| formula | space group | case | functional | remark | result |
|---|---|---|---|---|---|
| PdPtTa2 | Cmmm | +1.5% equibiaxial strain in (001), other strain components zero | HSE | doubtful | energy relative to the unstrained cell 13.09 meV/atom |
| fluorite-type SrCl2 | Fm-3m | -4.5% equibiaxial strain in (001), other strain components zero | DFT-LDA | - | energy relative to the unstrained cell 39.90 meV/atom; mean in-plane stress, positive in tension -6.022 GPa |